Computed values

r²SCAN gives Cu substituting for W (12-fold site) in W (Pm-3n) (1 in 32) a substitution energy of 1.11 eV.
SevenNet-l3i5 (machine-learned potential) predicts that the (001) surface of GdNbO4 (I41/a) (8.3 Å film) has a surface energy of 0.72 J/m².